First-principles data

PBEsol+D3(BJ) gives the Cl_I defect in CsH2I [#59] (1 in 8) (remark: doubtful: it includes the strain energy of another functional's geometry) a substitution energy of -0.46 eV.
GGA-PBEsol gives the Si_Sb defect (next to 4 Ga) in AlGa5As4Sb2 [#156] (1 in 8) a substitution energy of 0.27 eV.
HSE06 hybrid DFT predicts that the Hf_Nb defect in δ′-NbN [#194] (1 in 18) (remark: doubtful: it includes the strain energy of another functional's geometry) has a substitution energy of -0.74 eV.
r2SCAN meta-GGA gives the Au_Ir defect (next to 6 Ir, 2 Ru and 5 Si) in Ir3RuSi2 [#26] (1 in 12) a substitution energy of 1.39 eV.
PET-OMat-S (machine-learned potential) predicts that the Zn_Fe defect in In2FeSe4 [#121] (1 in 5) has a substitution energy of -1.32 eV.
rev-vdW-DF2 gives the Ge_As defect in Ru2Sr2As2N [#12] (1 in 8) (remark: doubtful: it includes the strain energy of another functional's geometry) a substitution energy of 0.41 eV.
r2SCAN meta-GGA predicts that the Sc_Ca defect in a sheet of CaS2O6 (1 in 4) has a substitution energy of 2.19 eV.
HSE06 hybrid DFT gives Pb substituting for In (10-fold site) in Ag4In5 [C2/m] (1 in 15) (remark: doubtful: it includes the strain energy of another functional's geometry) a substitution energy of 0.07 eV.
PET-MAD-S 1.6 (machine-learned potential) gives Sn substituting for Bi in Sc4BiS2 [P21/m] (1 in 4) a substitution energy of 0.04 eV.
BEEF-vdW gives the Cu_Mo defect in MoLa2O6 [#142] (1 in 4) (remark: doubtful: it includes the strain energy of another functional's geometry) a substitution energy of 11.08 eV.
MACE-MPA-0 (machine-learned potential) predicts that the Ti_In defect in Al2GaInO6 [#148] (1 in 4) has a substitution energy of -3.98 eV.
GGA-PBEsol gives Cu substituting for Ni in RhNiSi2 [P4mm] (1 in 8) a substitution energy of 0.71 eV.